Simulation summary

Within r2SCAN, a (112̄0)-oriented GaLaNi surface in P6₃/mmc (film 4.3 angstroms in thickness) is found to have a DOS within ~0.2 eV of EF of 0.960 states/eV per atom.

Within PBEsol, Ga₂Ni₄SrY₂ in C2/m is found to have a DOS within ~0.2 eV of EF of 0.608 states/eV per atom, a modulus of rigidity (Hill average) of 35.08 GPa, a modulus of elasticity (Hill average) of 93.30 GPa, a ν_VRH of 0.330, a polycrystalline longitudinal sound velocity of 4.602 km s⁻¹ and a polycrystalline shear wave velocity of 2.318 km s⁻¹.

Within LDA, a (100)-oriented CoSiZr surface in P4/nmm (film 13.0 angstroms in thickness) is found to have a DOS within ~0.2 eV of EF of 0.743 states/eV per atom.

The (11-20) surface of LaNiCu2 in R3m (6.2 Å film) was studied in vdW-DF3-opt1, where its DOS within ~0.2 eV of EF equals 0.550 states/eV per atom.

Within r2SCAN, AgAuScY in P4mm is found to have a DOS within ~0.2 eV of EF of 0.630 states/eV per atom and a mean magnitude of the group velocity on the Fermi surface of 5.001 10⁵ m/s.

a (010)-oriented HfP₆Y₅ surface in C2/m (film 11.7 angstroms in thickness) was studied in PBEsol, where its DOS within ~0.2 eV of EF equals 0.225 states/eV per atom.

Within r2SCAN, the (110) surface of LaRhAl2 in Cmcm (11.8 Å film) is found to have a DOS within ~0.2 eV of EF of 0.697 states/eV per atom.

The (010) surface of GdSi in Pnma (7.7 Å film) was studied in HISS, where its DOS within ~0.2 eV of EF equals 0.259 states/eV per atom, its degree of spin polarisation around EF equals 68.35 % and its largest atomic spin magnetic moment equals 7.317 μ_B.

Within HSE06, Co₅Ga₄Mn in P4/mmm is found to have a DOS within ~0.2 eV of EF of 0.367 states/eV per atom, a degree of spin polarisation around EF of -20.91 % and a largest atomic spin magnetic moment of 3.664 μ_B.

Within HSE06, a (100)-oriented AlLa₃O surface in Cmcm (film 5.7 angstroms in thickness) is found to have a DOS within ~0.2 eV of EF of 0.631 states/eV per atom.

Within TASK, the (110) surface of Hf3TaRh2 in P4/mmm (9.2 Å film) is found to have a DOS within ~0.2 eV of EF of 0.509 states/eV per atom.

Within r2SCAN, a (100) surface slab of AgCaCuSi₂ (around 8 Å in thickness) is found to have a DOS within ~0.2 eV of EF of 0.325 states/eV per atom.

A (110) film of HgTl (about 11 Å thick, with Li for the outermost Hg) was studied in r2SCAN (remark: doubtful), where its DOS within ~0.2 eV of EF equals 0.426 states/eV per atom.

a (101̄1)-oriented NiPd₂Sn₄ surface in R3̄m (film 10.8 angstroms in thickness) was studied in TM, where its DOS within ~0.2 eV of EF equals 0.488 states/eV per atom.

Within r2SCAN+SOC, the (001) surface of W3GaAl3Ge2 in C2 (13.3 Å film) is found to have a DOS within ~0.2 eV of EF of 0.403 states/eV per atom.

CuNi₃ in Imm2 was studied in HSE06, where its DOS within ~0.2 eV of EF equals 0.347 states/eV per atom, its degree of spin polarisation around EF equals -38.94 % and its largest atomic spin magnetic moment equals 0.798 μ_B.

Within PBEsol, HfCu2Al in P63/mmc is found to have a DOS within ~0.2 eV of EF of 0.328 states/eV per atom, a modulus of rigidity (Hill average) of 80.41 GPa, a modulus of elasticity (Hill average) of 203.9 GPa, an elastic stiffness constant C11 of 254.5 GPa, an elastic stiffness constant C12 of 100.3 GPa and an elastic stiffness constant C13 of 84.78 GPa.

Within PBEsol, a (010) surface slab of Ag₂AlMn₂S₆ (film thickness ~10 Å, plane indexed on the ordered lattice) is found to have a DOS within ~0.2 eV of EF of 0.473 states/eV per atom, a degree of spin polarisation around EF of -16.15 % and a largest atomic spin magnetic moment of 3.075 μ_B.

Within LDA, a 2D sheet of Pt₂SSe₅Ta in Cm (1L) is found to have a DOS within ~0.2 eV of EF of 0.451 states/eV per atom.

Within PBEsol, Ir₃Nb in P6₃/mmc is found to have a DOS within ~0.2 eV of EF of 0.373 states/eV per atom.

Within HSE06, a (001) surface slab of Bi₂Pd₄Sr (roughly 11 angstroms thick, using the ordered phase's crystallographic axes, outermost bismuth atoms replaced by antimony) is found to have a DOS within ~0.2 eV of EF of 0.405 states/eV per atom.

Within mBEEF, a (110)-oriented L10 FeNi surface (film 5.2 angstroms in thickness) is found to have a DOS within ~0.2 eV of EF of 0.879 states/eV per atom, a degree of spin polarisation around EF of -75.53 % and a largest atomic spin magnetic moment of 3.112 μ_B.

a (100)-oriented Ni₃Rh surface in Pmmn (film 8.2 angstroms in thickness) was studied in r2SCAN+rVV10, where its DOS within ~0.2 eV of EF equals 1.176 states/eV per atom, its degree of spin polarisation around EF equals -75.16 % and its largest atomic spin magnetic moment equals 0.995 μ_B.

a (112̄0)-oriented AlNZr₂ surface in R3̄m (film 9.6 angstroms in thickness) was studied in r2SCAN+rVV10, where its DOS within ~0.2 eV of EF equals 0.434 states/eV per atom.